low-density non-crystalline InGaZnO4 (mass density 4.75 g/cm³), Ga atom (bonded to 4 O; 3.26 Å from the defect) at an O vacancy holding one H (charge -1; as H on metal; the missing O was bonded to 2 In and 1 Ga; nearest metals Ga at 1.6 Å, In at 2.3 Å, Ga at 3.3 Å, In at 3.6 Å and In at 3.7 Å) / HSE06 on r²SCAN geometries (remark: such values missed their lab check; a learned potential made the glass; metals trap two of the electrons, and in HSE06 such forms are almost never as stable as charge +1) / ⁷¹Ga quadrupole coupling constant (C_Q): 14.6 MHz